Simulation summary

| Crystal | Space group | System | Functional | Work function [eV] |
|---|---|---|---|---|
| NiLaBN | No. 129 | (100) facet, t$_{film}$ = 3.7 Å | DFT (PBE) | 2.7 |
| CuCo$_{2}$ | No. 10 | (001) facet, t$_{film}$ = 18.5 Å | DFT (PBE) | 4.9 |
| Al$_{3}$Pt$_{2}$ | No. 164 | (10-10) facet, t$_{film}$ = 7.3 Å | r²SCAN+D3(BJ)-ATM | 4.7 |
| TaVC$_{2}$ | No. 123 | (110) facet, t$_{film}$ = 8.7 Å | DFT (PBEsol) | 3.9 |